Calculated properties

tetragonal SrPbZrHfO₆ (I-4) / SevenNet-0 (machine-learned potential) (remark: doubtful: the cell and its end members may not have kept one structure) / mixing enthalpy with respect to I4/m Sr₂ZrHfO₆ and I4/m Pb₂ZrHfO₆: -2.648 meV/atom
PtIn₂, (111)-oriented film, approx. thickness 15 Å, Sn instead of the outermost In / GGA-PBEsol / average nearest-neighbor distance: 2.749 Å / thickness excluding van der Waals radii: 12.75 Å / distance from a substituted site to the nearest host atom in the film: 2.742 Å
monoclinic ordered Sn₀.₂₅Si₀.₂₅Ge₀.₅ (C2/m), (100) slab, 13.7 Å thick hydrogen-passivated film / DFT-LDA (remark: doubtful: it includes the strain energy of another functional's geometry) / γ (relative to bulk and molecular H₂): 0.179 J/m2
rhombohedral B₂NP (R3m) / PET-MAD-S 1.6 (machine-learned potential) / bulk modulus K: 224 GPa
SnSi5Ge6 (Pm), neutral Si vacancy (site 5 of 5), 24-atom cell / GGA-PBE / average outward displacement of the defect's nearest neighbors: -0.099 Å / largest displacement of a host atom: 0.360 Å
tetragonal GaSn (I-4m2), (100) slab, t_film = 16.6 Å / GGA-PBE / workfunction: 4.1 eV
tetragonal Al (I4/mmm) / DFT-LDA / bulk modulus K: 83 GPa; vs measured: Al (Fm-3m): bulk modulus 70 GPa (approximate)
monoclinic BiAsSb₂S₆ (Cm) / rVV10 (remark: doubtful) / hole effective mass m_h* harmonically averaged over directions: 1.600 m₀
monoclinic NbWSe₄ (Cm), isolated sheet, 2-layer slab / PBE+D3(BJ) / workfunction: 5.4 eV
LaFe2Si2 (I4/mmm) / GGA-PBE / DOS within ~0.2 eV of E_F: 0.687 states/eV per atom
alpha-TiCl₃, isolated sheet, 2-layer slab / r2SCAN+rVV10 / largest local magnetic moment (spin contribution): 0.895 Bohr magnetons
cubic CoAl₃ (Pm-3m), (111) slab, t_film = 8.7 Å / GGA-PBE / workfunction: 4.3 eV